First-principles data

CdSbAt [P2_1/m] was studied in r2SCAN+rVV10, where its ΔEf equals -0.3 eV per atom.

C7H3Li2NO4 [C2/c] was studied in r2SCAN+rVV10, where its ΔEf equals -0.8 eV per atom.